Calculated properties

Task: estimate the PET-OMat-S (machine-learned potential) result for MgNb2Pt4Zn in R-3m (remark: without LO-TO splitting).
Answer: ω_max(Γ) 326 cm-1

Task: estimate the MACE-MPA-0 (machine-learned potential) result for Co5Ni2Ge4 in P3m1 (remark: without LO-TO splitting).
Answer: ω_max(Γ) 296 cm-1